r2SCAN+rVV10//rev-vdW-DF2 run on FeB-type HfSi (Pnma) (remark: not checked against measurements) finished: Gibbs formation energy at 200 °C, harmonic phonons = -0.862 eV per atom, Gibbs formation energy at 300 °C, harmonic phonons = -0.858 eV per atom, Gibbs formation energy at 400 °C, harmonic phonons = -0.854 eV per atom
r2SCAN run on amorphous InGaZnO₄ cooled from the melt at 3 K/ps, O atom (bonded to 2 In and 2 Ga; 3.59 Å from the defect) at interstitial H (charge -1; as H on metal; nearest metals Ga at 1.7 Å, Zn at 1.9 Å, Ga at 2.4 Å, Ga at 2.6 Å and Ga at 3.2 Å) (remark: not checked against measurements; a learned potential made the glass; usually not the lowest form at this charge; without the cell's charged background, about 0.2 eV higher per unit of positive charge; with the core hole its sign may differ) finished: initial-state O 1s core-level binding energy shift relative to the O average in the defect-free film = 0.41 eV, initial-state O 1s core-level shift (CLS) from the same atom's binding energy in the pristine structure = -0.08 eV
r2SCAN ΔSCF on r2SCAN+rVV10 geometries run on am-HfO₂ with a surface OH concentration of 6.7 per nm², Hf atom (in C6H18HfN3; bonded to 3 N, and to 2 O of the surface) of the adsorbed product of the step O-H* + Hf(NMe2)4 → O-Hf(NMe2)3* + HNMe2, coverage = 0.84/nm2 (remark: not checked against measurements; one small patch, and a learned potential made the glass; the product may have lower forms; less sure for a transition metal in a compound) finished: Hf 4f7/2 core-level shift referenced to Hf bound to 4 N in gaseous TDMAH = -0.21 eV, initial-state part of the Hf 4f7/2 shift (relative to Hf bonded to 4 N in gaseous Hf(NMe2)4) = 0.54 eV, final-state (screening) part of the Hf 4f7/2 shift (relative to Hf bonded to 4 N in gaseous Hf(NMe2)4) = -0.75 eV
r2SCAN-D4//ωB97X-D3(BJ) run on the gas-phase ion-pair formation e⁻ + Al(CF3)2 → Al(CF3)⁺ + CF3⁻ + e⁻ (remark: not checked against measurements) finished: thermochemical onset at 0 K = 8.65 eV
r2SCAN+rVV10 run on fluorinated wurtzite ZnO(10-10), with 11.9 F per nm², ligand transfer F* + HBr → Br* + HF, which hands Br to a top Zn atom (originally bonded to 4 F and 1 O), 1.34 nm² cell (remark: the saddle covers only a later part of the step; the surface is metastable, as it has a lower form) finished: bromine-zinc distance in the transition-state geometry, for the bond that forms = 3.25 Å, hydrogen-fluorine distance in the transition-state geometry, for the bond that forms = 0.98 Å, r(H-Br) at the TS, bond broken = 2.03 Å, r(F-Zn) at the TS, bond broken = 2.46 Å, lower bound on the imaginary frequency of the transition state = 29 cm-1
r2SCAN run on V_O near the a-SiO₂/a-InGaZnO₄ interface, mixed Ga/In/Zn coordination (1/1/1), 2.2 Å inside a-InGaZnO₄ from interface 1 (remark: one site in one model; a metastable level in HSE06; the glass itself may hold the carrier; the same calculation in HSE06 missed its lab check) finished: +1/0 trap level above the valence band edge of amorphous InGaZnO₄ = 0.99 eV
r2SCAN run on Hf at the Σ5 (310)[001] symmetric tilt grain boundary in fcc Cu, most stable site, one solute atom per 0.81 nm² finished: nearest Cu neighbor distance of the Hf solute = 2.71 Å, Q_Bader(Hf solute) = 1.71 e, Voronoi atomic volume of segregated Hf = 15.1 Å3
r2SCAN ΔSCF on r2SCAN+rVV10 geometries run on bare β-Si3N4(0001), S atom (bonded to H and C, and to Si of the surface) of intact adsorbed EtSH, coverage 0.67 per nm² (remark: not checked against measurements; the surface is metastable, as it has a lower form; at best metastable, as a reacted form is lower) finished: shift in sulfur 2p3/2 binding energy from that of sulfur bonded to hydrogen and carbon in ethanethiol vapour = 1.12 eV, initial-state part of the S 2p3/2 shift (relative to S bonded to H and C in gaseous EtSH) = 2.84 eV, final-state (screening) part of the S 2p3/2 shift (relative to S bonded to H and C in gaseous EtSH) = -1.72 eV
r2SCAN ΔSCF on r2SCAN+rVV10 geometries run on bare C54-TiSi2(001), F atom (in C4F5; bonded to C; F-C 1.36 Å; one of 4 alike) of reacted octafluorocyclobutane (split into F (on Ti), C4F5 (on Ti) and 2 × F (on Si and Ti)), coverage 0.64 per nm² (remark: its lab check passed, but had no case like this; the thin slab distorts; the surface is metastable, as it has a lower form; other products may be lower) finished: binding energy of the F 1s photoemission line (zero at the Fermi level, calibrated using one measured line) = 686.67 eV
transition-state theory on optB88-vdW//r2SCAN+rVV10 run on H-passivated 4H-SiC(0001) with one H atom per top-layer Si, bis(ethylcyclopentadienyl)ruthenium adsorbed, supercell area 0.98 nm², p_gas = 10 Pa (remark: not checked against measurements; crowded by its periodic images; on the hexagonally stacked one of this polytype's two terraces) finished: log10(equilibrium coverage) of the molecularly adsorbed species at 250 °C, as a fraction of sites and with reactions neglected = -5.2
r2SCAN run on titanium nitride (TiN) (Fm3̄m, no. 225), freestanding 2.33-nm-thick (100)-oriented thin film, conduction along [011] at 300 K, 11 atomic planes thick (remark: not checked against measurements) finished: ballistic conductance per unit width for a Fermi level shift of -0.2 eV = 34.0 G₀/nm, ballistic conductance per unit width for a Fermi level shift of -0.1 eV = 35.3 G₀/nm, ballistic conductance per unit width for a Fermi level shift of +0.1 eV = 36.9 G₀/nm, ballistic conductance per unit width for a Fermi level shift of +0.2 eV = 38.3 G₀/nm
ωB97X-D3(BJ) run on gaseous RhOF, name: fluorooxorhodium finished: d(Rh–O) = 1.680 Å, d(Rh–F) = 1.913 Å, F–Rh–O valence angle = 180 °